Computed values

Cu4Ni [I4/mmm] was studied in PET-OMat-S (machine-learned potential), where its shear modulus (Hill average) equals 57.27 GPa, its Young's modulus (Hill average) equals 153.0 GPa, its elastic constant C11 equals 247.0 GPa, its elastic constant C12 equals 78.79 GPa, its elastic constant C13 equals 138.2 GPa and its elastic constant C33 equals 191.1 GPa. Within r2SCAN, alpha-NbPt₃ is found to have a density of states within about 0.2 eV of the Fermi level of 0.558 states/eV per atom.